Computed values

1. atomic F adsorbed on Ru/Si-terminated CsCl-type RuSi(110) precovered with 14.4 Ru per nm², 0.97 nm² cell: rev-vdW-DF2 (remark: the surface itself rearranges; the program warned about an electronic state) shortest F–Ru bond length between adsorbate and surface 2.08 Å